Relaxed structures from a DFT study of V on Nb's site at the 1/2⟨111⟩ edge dislocation in Nb (Im-3m)

They can include metastable forms and reference structures, such as a clean host or a free molecule. Learned potentials proposed many of the starting structures, and made any amorphous part.

The defect in the dipole's cell (Nb413V), relaxed in PBEsol with the first 233 atoms held:
414
Lattice="32.6508 0 0 0.5205 27.8185 -2.6723 0 0 8.0168" pbc="T T T"
Nb 3.41 17.716 -1.375
Nb 6.192 17.789 -1.361
Nb 11.879 22.409 -1.353
Nb 14.924 26.809 -1.356
Nb 11.954 26.943 -1.353
Nb 9.033 27.004 -1.351
Nb 8.995 17.804 -1.336
Nb 11.789 17.762 -1.32
Nb 3.279 22.367 -1.34
Nb 6.155 22.422 -1.344
Nb 9.017 22.437 -1.348
Nb 3.171 26.859 -1.346
Nb 6.121 26.969 -1.348
Nb 3.302 5.685 -0.053
Nb 6.39 5.885 -0.086
Nb 30.233 0.993 -0.014
Nb 0.581 1.146 -0.026
Nb 15.481 1.141 0.003
Nb 3.584 1.307 -0.032
Nb 12.477 1.31 0.004
Nb 6.557 1.438 -0.029
Nb 9.505 1.443 -0.002
Nb 21.5 5.403 -0.008
Nb 24.36 5.384 -0.013
Nb 27.224 5.407 -0.016
Nb 18.624 5.462 0.002
Nb 30.104 5.469 -0.021
Nb 0.351 5.561 -0.037
Nb 15.724 5.557 0.021
Nb 12.765 5.692 0.037
Nb 16.091 10.279 -0.03
Nb 32.67 10.267 0.012
Nb 2.693 10.448 0
Nb 13.425 10.468 -0.014
Nb 5.356 10.669 -0.003
Nb 10.761 10.688 -0.009
Nb 8.059 10.792 -0.005
Nb 2.559 15.285 -0.034
Nb 13.566 15.306 0.016
Nb 5.293 15.411 -0.029
Nb 10.831 15.423 0.014
Nb 8.061 15.461 -0.008
Nb 5.227 20.105 -0.019
Nb 8.063 20.132 -0.009
Nb 10.899 20.116 -0.001
Nb 2.25 24.59 0.007
Nb 13.863 24.626 -0.031
Nb 5.172 24.683 -0.001
Nb 8.065 24.728 -0.011
Nb 10.952 24.707 -0.021
Nb 9.659 5.895 0.06
Nb 4.67 8.166 1.25
Nb 7.227 8.385 1.241
Nb 20.5 3.145 1.339
Nb 23.394 3.094 1.328
Nb 26.281 3.11 1.319
Nb 17.57 3.249 1.349
Nb 29.187 3.184 1.31
Nb 32.135 3.3 1.299
Nb 2.482 3.455 1.286
Nb 5.515 3.633 1.29
Nb 8.533 3.694 1.328
Nb 20.587 7.726 1.312
Nb 23.418 7.691 1.316
Nb 26.255 7.699 1.328
Nb 29.085 7.746 1.334
Nb 17.778 7.8 1.318
Nb 31.895 7.833 1.331
Nb 15.009 7.916 1.344
Nb 2.006 7.959 1.305
Nb 1.711 12.812 1.332
Nb 4.395 12.996 1.317
Nb 12.624 12.958 1.338
Nb 7.131 13.103 1.322
Nb 9.905 13.091 1.343
Nb 4.333 17.747 1.3
Nb 7.125 17.8 1.319
Nb 9.928 17.796 1.343
Nb 4.239 22.39 1.33
Nb 7.11 22.431 1.327
Nb 9.97 22.432 1.323
Nb 12.837 22.391 1.317
Nb 1.178 26.762 1.334
Nb 4.16 26.903 1.324
Nb 12.938 26.906 1.319
Nb 7.095 26.991 1.324
Nb 10.002 26.994 1.32
Nb 14.587 3.4 1.363
Nb 11.556 3.588 1.361
Nb 12.324 8.103 1.392
Nb 9.76 8.363 1.449
Nb 12.713 17.734 1.354
Nb 1.583 1.199 2.643
Nb 4.579 1.356 2.639
Nb 7.54 1.46 2.65
Nb 31.067 5.497 2.647
Nb 1.327 5.598 2.631
Nb 4.307 5.744 2.611
Nb 7.445 5.911 2.619
Nb 16.988 10.227 2.637
Nb 3.465 15.334 2.638
Nb 6.213 15.436 2.649
Nb 3.344 20.066 2.65
Nb 11.918 24.685 2.648
Nb 31.23 1.042 2.654
Nb 16.484 1.085 2.673
Nb 13.477 1.254 2.675
Nb 10.491 1.409 2.674
Nb 19.585 5.438 2.669
Nb 22.454 5.392 2.662
Nb 25.314 5.388 2.658
Nb 28.182 5.424 2.655
Nb 16.697 5.521 2.687
Nb 13.761 5.641 2.702
Nb 10.708 5.841 2.738
Nb 0.913 10.322 2.68
Nb 14.311 10.4 2.653
Nb 3.578 10.52 2.668
Nb 11.655 10.622 2.663
Nb 6.257 10.727 2.669
Nb 8.96 10.781 2.669
Nb 11.748 15.392 2.689
Nb 8.987 15.458 2.673
Nb 6.172 20.118 2.656
Nb 9.008 20.131 2.667
Nb 11.842 20.102 2.672
Nb 3.228 24.626 2.676
Nb 6.139 24.705 2.668
Nb 9.026 24.729 2.659
Nb 5.519 8.267 3.889
Nb 21.468 3.121 4.008
Nb 24.356 3.092 3.997
Nb 27.246 3.13 3.988
Nb 18.552 3.208 4.018
Nb 30.165 3.218 3.98
Nb 0.478 3.348 3.967
Nb 15.587 3.345 4.031
Nb 3.492 3.516 3.958
Nb 12.568 3.525 4.036
Nb 6.523 3.672 3.973
Nb 9.539 3.677 4.014
Nb 21.529 7.71 3.985
Nb 24.364 7.689 3.992
Nb 27.2 7.711 4.003
Nb 18.711 7.77 3.987
Nb 30.025 7.771 4.008
Nb 0.172 7.871 3.996
Nb 15.926 7.873 4.006
Nb 2.905 8.016 3.965
Nb 13.208 8.029 4.043
Nb 8.07 8.384 3.988
Nb 2.602 12.876 4
Nb 13.518 12.897 4.004
Nb 5.299 13.046 3.986
Nb 8.057 13.111 4.001
Nb 10.819 13.059 4.019
Nb 5.261 17.772 3.977
Nb 8.06 17.805 4
Nb 10.86 17.782 4.021
Nb 5.198 22.408 4.001
Nb 8.063 22.436 3.999
Nb 10.923 22.423 3.994
Nb 2.176 26.812 4.002
Nb 5.144 26.94 3.997
Nb 13.928 26.86 3.991
Nb 8.065 27.003 3.995
Nb 10.976 26.972 3.992
Nb 10.613 8.295 4.126
Nb 17.484 1.03 5.343
Nb 32.231 1.093 5.322
Nb 14.479 1.197 5.348
Nb 2.585 1.254 5.315
Nb 5.571 1.402 5.312
Nb 11.483 1.362 5.349
Nb 8.523 1.462 5.334
Nb 20.543 5.418 5.339
Nb 23.407 5.386 5.333
Nb 26.268 5.395 5.329
Nb 29.142 5.445 5.326
Nb 32.032 5.528 5.313
Nb 2.31 5.639 5.299
Nb 5.342 5.82 5.266
Nb 15.199 10.337 5.321
Nb 1.804 10.383 5.349
Nb 12.541 10.544 5.335
Nb 4.464 10.599 5.34
Nb 9.86 10.743 5.339
Nb 7.158 10.771 5.339
Nb 4.376 15.377 5.312
Nb 7.136 15.454 5.328
Nb 4.285 20.088 5.324
Nb 7.117 20.128 5.332
Nb 9.954 20.126 5.343
Nb 12.782 20.083 5.344
Nb 4.203 24.656 5.346
Nb 7.102 24.72 5.337
Nb 9.988 24.722 5.328
Nb 12.888 24.658 5.317
Nb 17.661 5.49 5.352
Nb 14.746 5.596 5.37
Nb 11.752 5.76 5.393
Nb 8.58 5.912 5.356
Nb 31.768 10.217 5.36
Nb 9.91 15.445 5.353
Nb 12.66 15.353 5.362
Nb 31.147 3.257 6.648
Nb 1.477 3.4 6.634
Nb 4.504 3.579 6.631
Nb 3.794 8.084 6.621
Nb 6.368 8.347 6.551
Nb 22.432 3.104 6.676
Nb 25.318 3.097 6.667
Nb 19.529 3.174 6.687
Nb 28.215 3.155 6.657
Nb 16.581 3.294 6.699
Nb 13.58 3.459 6.709
Nb 10.547 3.64 6.699
Nb 7.53 3.692 6.659
Nb 19.647 7.746 6.658
Nb 22.473 7.699 6.658
Nb 25.31 7.691 6.669
Nb 28.143 7.726 6.677
Nb 16.848 7.834 6.669
Nb 30.961 7.8 6.679
Nb 1.093 7.912 6.66
Nb 14.101 7.968 6.701
Nb 8.903 8.386 6.742
Nb 14.409 12.833 6.669
Nb 3.497 12.938 6.667
Nb 11.725 13.014 6.689
Nb 6.211 13.083 6.66
Nb 8.982 13.107 6.681
Nb 11.458 8.194 6.768
Nb 27.966 17.223 -1.359
Nb 30.623 17.432 -1.366
Nb 0.665 17.591 -1.375
Nb 20.656 22.083 -1.385
Nb 17.666 22.234 -1.379
Nb 14.759 22.341 -1.364
Nb 20.937 26.467 -1.359
Nb 17.933 26.64 -1.361
Nb 22.586 17.097 -1.341
Nb 25.27 17.057 -1.345
Nb 19.922 17.319 -1.339
Nb 17.259 17.515 -1.327
Nb 14.55 17.66 -1.319
Nb 23.89 21.818 -1.349
Nb 27.09 22.001 -1.302
Nb 30.103 22.163 -1.314
Nb 33.035 22.279 -1.329
Nb 23.895 26.348 -1.348
Nb 26.835 26.403 -1.332
Nb 29.819 26.55 -1.328
Nb 32.827 26.71 -1.335
Nb 21.965 19.59 -0.103
Nb 24.352 0.814 -0.008
Nb 21.442 0.851 -0.004
Nb 27.268 0.867 -0.011
Nb 18.484 0.976 -0.003
Nb 21.572 10.047 -0.038
Nb 24.371 10.016 -0.018
Nb 27.173 10.043 0.005
Nb 18.805 10.139 -0.04
Nb 29.946 10.131 0.014
Nb 24.378 14.707 -0.019
Nb 21.624 14.781 -0.029
Nb 27.138 14.768 -0.006
Nb 29.835 14.936 -0.02
Nb 18.933 14.958 -0.011
Nb 16.261 15.142 0.003
Nb 32.511 15.119 -0.028
V 24.39 19.308 -0.026
Nb 19.286 19.826 -0.04
Nb 29.487 19.796 0.01
Nb 32.248 19.939 -0.014
Nb 2.401 20.039 -0.024
Nb 16.522 19.966 -0.013
Nb 13.723 20.06 -0.001
Nb 22.879 24.129 -0.029
Nb 25.875 24.116 0.008
Nb 19.841 24.316 -0.048
Nb 28.91 24.283 0.026
Nb 16.824 24.493 -0.042
Nb 31.931 24.455 0.019
Nb 26.817 19.563 0.072
Nb 20.69 12.446 1.299
Nb 23.448 12.365 1.31
Nb 26.224 12.378 1.332
Nb 28.976 12.476 1.342
Nb 17.978 12.592 1.305
Nb 31.683 12.634 1.338
Nb 15.301 12.773 1.32
Nb 23.494 17.065 1.308
Nb 26.179 17.083 1.305
Nb 20.804 17.247 1.325
Nb 28.85 17.292 1.306
Nb 18.151 17.457 1.336
Nb 31.516 17.489 1.298
Nb 1.575 17.637 1.294
Nb 15.46 17.616 1.349
Nb 24.853 21.813 1.309
Nb 21.66 22.025 1.275
Nb 18.653 22.193 1.287
Nb 1.353 22.311 1.338
Nb 15.726 22.31 1.303
Nb 24.869 26.344 1.332
Nb 21.926 26.423 1.317
Nb 27.822 26.441 1.344
Nb 18.935 26.585 1.311
Nb 30.819 26.601 1.342
Nb 15.925 26.755 1.314
Nb 28.095 22.054 1.361
Nb 31.092 22.203 1.352
Nb 22.715 19.493 2.528
Nb 22.502 10.03 2.639
Nb 19.721 10.102 2.632
Nb 22.532 14.742 2.639
Nb 30.729 14.995 2.648
Nb 0.756 15.177 2.641
Nb 20.142 19.755 2.613
Nb 17.438 19.924 2.648
Nb 20.855 24.25 2.633
Nb 17.827 24.438 2.627
Nb 14.845 24.587 2.639
Nb 22.416 0.829 2.668
Nb 25.32 0.819 2.661
Nb 19.476 0.929 2.668
Nb 28.25 0.903 2.661
Nb 25.306 10.019 2.663
Nb 28.102 10.066 2.682
Nb 30.86 10.173 2.687
Nb 25.303 14.711 2.661
Nb 28.042 14.816 2.662
Nb 19.824 14.892 2.656
Nb 17.152 15.08 2.671
Nb 14.47 15.256 2.685
Nb 25.217 19.402 2.702
Nb 27.758 19.636 2.719
Nb 30.417 19.846 2.668
Nb 0.531 19.974 2.651
Nb 14.658 20.033 2.669
Nb 23.87 24.105 2.654
Nb 26.883 24.162 2.68
Nb 29.923 24.343 2.696
Nb 32.926 24.505 2.686
Nb 21.604 12.408 3.972
Nb 24.374 12.358 3.989
Nb 27.147 12.401 4.009
Nb 18.875 12.537 3.974
Nb 29.883 12.523 4.014
Nb 16.191 12.711 3.987
Nb 32.577 12.693 4.008
Nb 24.382 17.016 3.99
Nb 27.076 17.147 3.985
Nb 21.691 17.166 3.996
Nb 19.035 17.386 4.007
Nb 29.739 17.36 3.979
Nb 32.414 17.541 3.97
Nb 16.362 17.567 4.019
Nb 2.487 17.679 3.967
Nb 13.636 17.7 4.026
Nb 22.738 21.932 3.952
Nb 26.008 21.916 4.034
Nb 19.648 22.145 3.967
Nb 29.106 22.116 4.024
Nb 32.065 22.244 4.018
Nb 2.315 22.34 4.006
Nb 16.695 22.275 3.972
Nb 13.799 22.367 3.986
Nb 22.912 26.38 3.993
Nb 25.851 26.367 4.008
Nb 19.935 26.528 3.984
Nb 28.821 26.497 4.016
Nb 16.927 26.699 3.984
Nb 31.824 26.657 4.013
Nb 23.385 0.817 5.338
Nb 26.291 0.836 5.333
Nb 20.462 0.887 5.339
Nb 29.238 0.945 5.332
Nb 23.437 10.02 5.317
Nb 26.241 10.027 5.343
Nb 20.644 10.07 5.305
Nb 17.892 10.182 5.307
Nb 23.453 14.715 5.317
Nb 26.226 14.733 5.341
Nb 20.721 14.833 5.32
Nb 28.941 14.873 5.328
Nb 18.041 15.017 5.34
Nb 31.619 15.057 5.319
Nb 1.653 15.234 5.311
Nb 23.56 19.407 5.267
Nb 21.021 19.669 5.271
Nb 18.355 19.875 5.32
Nb 31.333 19.897 5.34
Nb 1.464 20.008 5.323
Nb 15.589 20.001 5.339
Nb 24.884 24.101 5.34
Nb 21.87 24.182 5.314
Nb 18.829 24.379 5.298
Nb 15.83 24.543 5.307
Nb 29.027 10.096 5.357
Nb 15.367 15.2 5.353
Nb 28.633 19.724 5.376
Nb 27.897 24.222 5.361
Nb 30.927 24.402 5.366
Nb 1.264 24.549 5.354
Nb 26.062 19.477 5.452
Nb 22.525 12.383 6.647
Nb 19.78 12.489 6.643
Nb 25.3 12.363 6.669
Nb 28.063 12.436 6.684
Nb 30.784 12.576 6.685
Nb 17.082 12.651 6.655
Nb 0.817 12.754 6.678

The defect in the dipole's cell (Nb413V), relaxed in PBEsol with the first 233 atoms held:
414
Lattice="32.6508 0 0 0.5205 27.8185 -2.6723 0 0 8.0168" pbc="T T T"
Nb 6.192 17.789 -1.361
Nb 11.879 22.409 -1.353
Nb 14.924 26.809 -1.356
Nb 11.954 26.943 -1.353
Nb 9.033 27.004 -1.351
Nb 8.995 17.804 -1.336
Nb 11.789 17.762 -1.32
Nb 6.155 22.422 -1.344
Nb 9.017 22.437 -1.348
Nb 3.171 26.859 -1.346
Nb 6.121 26.969 -1.348
Nb 3.302 5.685 -0.053
Nb 6.39 5.885 -0.086
Nb 0.581 1.146 -0.026
Nb 15.481 1.141 0.003
Nb 3.584 1.307 -0.032
Nb 12.477 1.31 0.004
Nb 6.557 1.438 -0.029
Nb 9.505 1.443 -0.002
Nb 21.5 5.403 -0.008
Nb 24.36 5.384 -0.013
Nb 27.224 5.407 -0.016
Nb 18.624 5.462 0.002
Nb 30.104 5.469 -0.021
Nb 0.351 5.561 -0.037
Nb 15.724 5.557 0.021
Nb 12.765 5.692 0.037
Nb 16.091 10.279 -0.03
Nb 32.67 10.267 0.012
Nb 2.693 10.448 0
Nb 13.425 10.468 -0.014
Nb 5.356 10.669 -0.003
Nb 10.761 10.688 -0.009
Nb 8.059 10.792 -0.005
Nb 13.566 15.306 0.016
Nb 5.293 15.411 -0.029
Nb 10.831 15.423 0.014
Nb 8.061 15.461 -0.008
Nb 5.227 20.105 -0.019
Nb 8.063 20.132 -0.009
Nb 10.899 20.116 -0.001
Nb 13.72 20.061 -0.001
Nb 13.863 24.626 -0.031
Nb 5.172 24.683 -0.001
Nb 8.065 24.728 -0.011
Nb 10.952 24.707 -0.021
Nb 9.659 5.895 0.06
Nb 4.67 8.166 1.25
Nb 7.227 8.385 1.241
Nb 20.5 3.145 1.339
Nb 23.394 3.094 1.328
Nb 26.281 3.11 1.319
Nb 17.57 3.249 1.349
Nb 29.187 3.184 1.31
Nb 32.135 3.3 1.299
Nb 2.482 3.455 1.286
Nb 5.515 3.633 1.29
Nb 8.533 3.694 1.328
Nb 20.587 7.726 1.312
Nb 23.418 7.691 1.316
Nb 26.255 7.699 1.328
Nb 29.085 7.746 1.334
Nb 17.778 7.8 1.318
Nb 31.895 7.833 1.331
Nb 15.009 7.916 1.344
Nb 2.006 7.959 1.305
Nb 15.299 12.77 1.318
Nb 4.395 12.996 1.317
Nb 12.624 12.958 1.338
Nb 7.131 13.103 1.322
Nb 9.905 13.091 1.343
Nb 4.333 17.747 1.3
Nb 7.125 17.8 1.319
Nb 9.928 17.796 1.343
Nb 4.239 22.39 1.33
Nb 7.11 22.431 1.327
Nb 9.97 22.432 1.323
Nb 12.837 22.391 1.317
Nb 1.178 26.762 1.334
Nb 15.924 26.755 1.314
Nb 4.16 26.903 1.324
Nb 12.938 26.906 1.319
Nb 7.095 26.991 1.324
Nb 10.002 26.994 1.32
Nb 14.587 3.4 1.363
Nb 11.556 3.588 1.361
Nb 12.324 8.103 1.392
Nb 9.76 8.363 1.449
Nb 12.713 17.734 1.354
Nb 1.583 1.199 2.643
Nb 4.579 1.356 2.639
Nb 7.54 1.46 2.65
Nb 31.067 5.497 2.647
Nb 1.327 5.598 2.631
Nb 4.307 5.744 2.611
Nb 7.445 5.911 2.619
Nb 16.988 10.227 2.637
Nb 3.465 15.334 2.638
Nb 6.213 15.436 2.649
Nb 14.843 24.587 2.638
Nb 11.918 24.685 2.648
Nb 31.23 1.042 2.654
Nb 16.484 1.085 2.673
Nb 13.477 1.254 2.675
Nb 10.491 1.409 2.674
Nb 19.585 5.438 2.669
Nb 22.454 5.392 2.662
Nb 25.314 5.388 2.658
Nb 28.182 5.424 2.655
Nb 16.697 5.521 2.687
Nb 13.761 5.641 2.702
Nb 10.708 5.841 2.738
Nb 0.913 10.322 2.68
Nb 14.311 10.4 2.653
Nb 3.578 10.52 2.668
Nb 11.655 10.622 2.663
Nb 6.257 10.727 2.669
Nb 8.96 10.781 2.669
Nb 14.467 15.253 2.684
Nb 11.748 15.392 2.689
Nb 8.987 15.458 2.673
Nb 6.172 20.118 2.656
Nb 9.008 20.131 2.667
Nb 11.842 20.102 2.672
Nb 3.228 24.626 2.676
Nb 6.139 24.705 2.668
Nb 9.026 24.729 2.659
Nb 5.519 8.267 3.889
Nb 21.468 3.121 4.008
Nb 24.356 3.092 3.997
Nb 27.246 3.13 3.988
Nb 18.552 3.208 4.018
Nb 30.165 3.218 3.98
Nb 0.478 3.348 3.967
Nb 15.587 3.345 4.031
Nb 3.492 3.516 3.958
Nb 12.568 3.525 4.036
Nb 6.523 3.672 3.973
Nb 9.539 3.677 4.014
Nb 21.529 7.71 3.985
Nb 24.364 7.689 3.992
Nb 27.2 7.711 4.003
Nb 18.711 7.77 3.987
Nb 30.025 7.771 4.008
Nb 0.172 7.871 3.996
Nb 15.926 7.873 4.006
Nb 2.905 8.016 3.965
Nb 13.208 8.029 4.043
Nb 8.07 8.384 3.988
Nb 2.602 12.876 4
Nb 13.518 12.897 4.004
Nb 5.299 13.046 3.986
Nb 8.057 13.111 4.001
Nb 10.819 13.059 4.019
Nb 13.632 17.699 4.026
Nb 5.261 17.772 3.977
Nb 8.06 17.805 4
Nb 10.86 17.782 4.021
Nb 5.198 22.408 4.001
Nb 8.063 22.436 3.999
Nb 10.923 22.423 3.994
Nb 13.797 22.369 3.985
Nb 2.176 26.812 4.002
Nb 5.144 26.94 3.997
Nb 13.928 26.86 3.991
Nb 8.065 27.003 3.995
Nb 10.976 26.972 3.992
Nb 10.613 8.295 4.126
Nb 17.484 1.03 5.343
Nb 32.231 1.093 5.322
Nb 14.479 1.197 5.348
Nb 2.585 1.254 5.315
Nb 5.571 1.402 5.312
Nb 11.483 1.362 5.349
Nb 8.523 1.462 5.334
Nb 20.543 5.418 5.339
Nb 23.407 5.386 5.333
Nb 26.268 5.395 5.329
Nb 29.142 5.445 5.326
Nb 32.032 5.528 5.313
Nb 2.31 5.639 5.299
Nb 5.342 5.82 5.266
Nb 17.893 10.18 5.306
Nb 15.199 10.337 5.321
Nb 1.804 10.383 5.349
Nb 12.541 10.544 5.335
Nb 4.464 10.599 5.34
Nb 9.86 10.743 5.339
Nb 7.158 10.771 5.339
Nb 4.376 15.377 5.312
Nb 7.136 15.454 5.328
Nb 4.285 20.088 5.324
Nb 7.117 20.128 5.332
Nb 9.954 20.126 5.343
Nb 12.782 20.083 5.344
Nb 4.203 24.656 5.346
Nb 7.102 24.72 5.337
Nb 9.988 24.722 5.328
Nb 12.888 24.658 5.317
Nb 17.661 5.49 5.352
Nb 14.746 5.596 5.37
Nb 11.752 5.76 5.393
Nb 8.58 5.912 5.356
Nb 9.91 15.445 5.353
Nb 12.66 15.353 5.362
Nb 31.147 3.257 6.648
Nb 1.477 3.4 6.634
Nb 4.504 3.579 6.631
Nb 3.794 8.084 6.621
Nb 6.368 8.347 6.551
Nb 22.432 3.104 6.676
Nb 25.318 3.097 6.667
Nb 19.529 3.174 6.687
Nb 28.215 3.155 6.657
Nb 16.581 3.294 6.699
Nb 13.58 3.459 6.709
Nb 10.547 3.64 6.699
Nb 7.53 3.692 6.659
Nb 19.647 7.746 6.658
Nb 22.473 7.699 6.658
Nb 25.31 7.691 6.669
Nb 28.143 7.726 6.677
Nb 16.848 7.834 6.669
Nb 30.961 7.8 6.679
Nb 1.093 7.912 6.66
Nb 14.101 7.968 6.701
Nb 8.903 8.386 6.742
Nb 14.409 12.833 6.669
Nb 3.497 12.938 6.667
Nb 11.725 13.014 6.689
Nb 6.211 13.083 6.66
Nb 8.982 13.107 6.681
Nb 11.458 8.194 6.768
Nb 25.288 17.028 -1.353
Nb 22.597 17.117 -1.352
Nb 27.978 17.198 -1.355
Nb 30.635 17.421 -1.366
Nb 0.667 17.592 -1.376
Nb 3.407 17.718 -1.376
Nb 23.768 21.904 -1.375
Nb 20.639 22.09 -1.39
Nb 17.667 22.236 -1.378
Nb 14.76 22.339 -1.364
Nb 23.896 26.357 -1.351
Nb 20.928 26.479 -1.362
Nb 17.926 26.645 -1.362
Nb 19.926 17.32 -1.344
Nb 17.26 17.512 -1.331
Nb 14.552 17.659 -1.32
Nb 27.026 21.96 -1.299
Nb 30.088 22.162 -1.321
Nb 33.032 22.28 -1.329
Nb 3.276 22.367 -1.341
Nb 26.836 26.394 -1.336
Nb 29.816 26.544 -1.331
Nb 32.823 26.708 -1.335
Nb 21.886 19.579 -0.11
Nb 24.356 0.814 -0.011
Nb 21.443 0.857 -0.007
Nb 27.269 0.862 -0.015
Nb 18.483 0.978 -0.004
Nb 30.23 0.989 -0.017
Nb 21.571 10.048 -0.037
Nb 24.369 10.017 -0.019
Nb 27.171 10.042 0.006
Nb 18.805 10.14 -0.039
Nb 29.946 10.13 0.015
Nb 24.375 14.711 -0.019
Nb 21.626 14.788 -0.027
Nb 27.14 14.761 0.001
Nb 29.841 14.926 -0.017
Nb 18.935 14.958 -0.011
Nb 16.261 15.141 0.003
Nb 32.515 15.114 -0.027
Nb 2.556 15.287 -0.035
Nb 24.427 19.413 -0.027
Nb 19.261 19.82 -0.038
Nb 29.53 19.787 0.023
Nb 32.256 19.94 -0.008
Nb 2.401 20.041 -0.022
Nb 16.518 19.961 -0.013
Nb 22.866 24.147 -0.027
Nb 25.876 24.113 0.005
Nb 19.829 24.321 -0.049
Nb 28.896 24.273 0.019
Nb 16.819 24.494 -0.043
Nb 31.919 24.452 0.019
Nb 2.245 24.59 0.006
Nb 26.939 19.524 0.11
Nb 20.689 12.449 1.299
Nb 23.445 12.369 1.311
Nb 26.221 12.376 1.333
Nb 28.975 12.472 1.344
Nb 17.978 12.594 1.306
Nb 31.683 12.631 1.34
Nb 1.71 12.814 1.331
Nb 23.492 17.063 1.328
Nb 26.177 17.09 1.329
Nb 20.814 17.249 1.329
Nb 28.863 17.284 1.317
Nb 18.154 17.455 1.339
Nb 31.522 17.488 1.306
Nb 1.575 17.638 1.297
Nb 21.666 22.015 1.267
Nb 18.645 22.192 1.288
Nb 1.349 22.313 1.339
Nb 15.723 22.308 1.302
Nb 24.878 26.344 1.327
Nb 21.927 26.424 1.311
Nb 27.823 26.44 1.339
Nb 18.932 26.586 1.31
Nb 30.817 26.6 1.341
Nb 15.46 17.614 1.35
Nb 24.945 21.815 1.38
Nb 28.087 22.053 1.37
Nb 31.078 22.205 1.356
Nb 22.501 10.031 2.64
Nb 19.722 10.103 2.632
Nb 22.534 14.749 2.645
Nb 0.757 15.177 2.643
Nb 22.826 19.52 2.551
Nb 20.186 19.763 2.616
Nb 17.447 19.923 2.65
Nb 3.341 20.067 2.65
Nb 23.871 24.111 2.649
Nb 20.843 24.259 2.622
Nb 17.816 24.442 2.624
Nb 22.419 0.828 2.665
Nb 25.324 0.822 2.66
Nb 19.476 0.93 2.667
Nb 28.25 0.9 2.659
Nb 25.304 10.02 2.663
Nb 28.101 10.065 2.683
Nb 30.86 10.172 2.687
Nb 25.3 14.713 2.661
Nb 28.045 14.808 2.668
Nb 19.829 14.9 2.655
Nb 30.731 14.993 2.651
Nb 17.154 15.083 2.67
V 25.259 19.327 2.702
Nb 27.691 19.633 2.733
Nb 30.396 19.851 2.679
Nb 0.528 19.979 2.655
Nb 14.659 20.032 2.669
Nb 26.869 24.145 2.687
Nb 29.91 24.337 2.698
Nb 32.921 24.503 2.687
Nb 22.671 21.97 3.938
Nb 21.604 12.415 3.975
Nb 24.37 12.361 3.991
Nb 27.142 12.4 4.012
Nb 18.877 12.54 3.974
Nb 29.883 12.52 4.017
Nb 16.192 12.712 3.987
Nb 32.578 12.692 4.009
Nb 24.401 17.052 3.98
Nb 27.084 17.127 3.979
Nb 21.703 17.185 3.995
Nb 19.044 17.396 4.003
Nb 29.745 17.356 3.98
Nb 32.417 17.543 3.97
Nb 16.364 17.566 4.016
Nb 2.49 17.68 3.967
Nb 25.906 21.84 4.032
Nb 19.635 22.148 3.952
Nb 29.088 22.108 4.03
Nb 32.064 22.243 4.022
Nb 2.315 22.342 4.007
Nb 16.694 22.274 3.968
Nb 22.912 26.388 3.987
Nb 25.852 26.358 4.007
Nb 19.932 26.534 3.981
Nb 28.814 26.484 4.013
Nb 16.924 26.701 3.984
Nb 31.818 26.652 4.011
Nb 23.595 19.463 5.211
Nb 23.389 0.815 5.336
Nb 26.294 0.837 5.33
Nb 20.462 0.891 5.338
Nb 29.237 0.942 5.331
Nb 23.434 10.021 5.318
Nb 26.238 10.028 5.343
Nb 20.643 10.072 5.305
Nb 23.45 14.725 5.318
Nb 26.223 14.728 5.341
Nb 20.724 14.84 5.323
Nb 28.946 14.864 5.334
Nb 18.045 15.021 5.338
Nb 31.624 15.053 5.319
Nb 1.655 15.234 5.312
Nb 21.031 19.681 5.258
Nb 18.355 19.877 5.309
Nb 31.333 19.895 5.337
Nb 1.466 20.011 5.322
Nb 15.591 19.999 5.336
Nb 24.862 24.104 5.335
Nb 21.854 24.201 5.306
Nb 18.822 24.386 5.296
Nb 15.829 24.543 5.306
Nb 29.025 10.094 5.359
Nb 31.768 10.218 5.359
Nb 15.368 15.2 5.352
Nb 26.096 19.423 5.414
Nb 28.642 19.711 5.376
Nb 27.881 24.204 5.358
Nb 30.92 24.396 5.366
Nb 1.262 24.549 5.355
Nb 19.78 12.491 6.644
Nb 22.522 12.385 6.65
Nb 25.296 12.363 6.671
Nb 28.062 12.429 6.687
Nb 30.786 12.572 6.687
Nb 17.083 12.652 6.655
Nb 0.82 12.753 6.679
